First-principles data

Co incorporated on the In sublattice in bixbyite In2O3 (charge -1, spin 3/2, on the In site with 6 O at a mean 2.19 Å, about C2 symmetry, nucleus: In with 6 O at 2.11 to 2.25 Å, 3.83 Å from the atom with the most spin, mean of 2 alike) was studied in HSE06 (remark: rough, as it's sensitive to the k-mesh; the isotropic part lacks core polarization), where its A_iso(¹¹⁵In) equals 7.86 MHz and its b(¹¹⁵In) (A∥ = a + 2b) equals 0.50 MHz.